Simulation summary

ideal, defect-free fcc Cu, normal tension on (410) at 0 K, lateral lattice clamped, no shear, smallest repeating cell (slip-free)
functional: GGA-PBEsol
remark: not checked against measurements
ideal tensile strength (maximum normal stress): 26.0 GPa

TiN (titanium nitride) in Fm-3m, ordered substitutional alloy with Cu occupying 1/8 of the Ti sites, R3m Ti7CuN8 cell, zero net charge, [100] tensile loading, transverse and shear stresses relaxed
functional: r²SCAN
remark: not checked against measurements; the cell distorts with no load, and only one orientation of that was followed; earlier instabilities weren't tested; the pure host has one before its peak
theoretical tensile strength, taken at the first true-stress peak: 18.8 GPa
engineering tensile strain at peak stress: 8.8 %
solute-induced relative change in the host's ideal strength in tension: -44.6 %

ZnO in P63mc, wurtzite structure, under a constant hydrostatic pressure of 8 GPa, in tension along [0001], other stresses relaxed, stress and strain counted from the hydrostatic state
functional: HSE06 on r²SCAN geometries
remark: not checked against measurements
ideal tensile strength (ITS) estimate at the critical strain from r2SCAN: 39.8 GPa

hexagonal WC (tungsten carbide) in P-6m2, WC prototype, tensile loading in the [0001] direction at fixed hydrostatic pressure P = 4 GPa, other stresses relaxed, stress and strain referenced to equilibrium at P
functional: r²SCAN
remark: not checked against measurements; in r2SCAN an instability sets in before the peak
theoretical tensile strength, taken at the first true-stress peak: 115.5 GPa
engineering tensile strain at peak stress: 27.5 %

hexagonal Ti2AlN in P6_3/mmc, MAX phase, [0001] uniaxial tension, transverse stresses relaxed
functional: r²SCAN
remark: this method missed its lab check
theoretical tensile strength, taken at the first true-stress peak: 30.9 GPa
ideal strength normalized by Young's modulus: 0.114

monoclinic ZrO2 (zirconia) in P2_1/c, baddeleyite-type, a < b < c setting, β = 99°, fully relaxed uniaxial tension in the [010] direction
functional: GGA-PBEsol
remark: the same calculation in r2SCAN missed its lab check; the functionals may not fail in the same way
theoretical tensile strength, taken at the first true-stress peak: 25.2 GPa

cubic ZnTe (zinc telluride) in F-43m, tensile axis ∥ [100], all other σij = 0
functional: HSE06 on r²SCAN geometries
remark: the same calculation in r2SCAN missed its lab check; in r2SCAN an instability sets in before the peak
ideal tensile strength (ITS) estimate at the critical strain from r2SCAN: 19.3 GPa

MgF2 in P42/mnm, rutile-type structure, in tension along [110], other stresses relaxed
functional: RPBE
remark: the same calculation in r2SCAN missed its lab check; in r2SCAN an instability sets in before the peak
theoretical tensile strength, taken at the first true-stress peak: 9.66 GPa